Compound; Space group; Theory; Cell volume per atom [Å^3/atom]
Rh₄CuCoO₈; F4̄3m, No. 216; CHGNet 0.3.0 (machine-learned potential); 11.4